Calculated properties

a single layer of NbOI2-structured NbOClI with Cl and I alternating on the bridging sites and the metal atoms paired across Cl (uniform polarization reversal at fixed lattice, s is the path length over all atoms) was studied in r²SCAN+rVV10 (remark: not checked against measurements), where its ΔE at s = 0.04 Å equals 1.9 meV per 8-atom cell, its ΔE at s = 0.07 Å equals 7.1 meV per 8-atom cell, its ΔE at s = 0.12 Å equals 11.8 meV per 8-atom cell, its ΔE at s = 0.17 Å equals 7.6 meV per 8-atom cell and its ΔE at s = 0.22 Å equals 4.9 meV per 8-atom cell.